Calculated properties

Task: estimate the phonons alone in r²SCAN, at 300 K result for Sc11Rh4Al9 (Cmmm, No. 65).
Answer: electronic mean free path ℓ at T = 300 K calculated with r²SCAN 6.2 nm